Calculated properties

[r2SCAN+rVV10] monoclinic K2Sc2PaSe6 in C2/m, No. 12: site moments (Pa) = 0.95 μB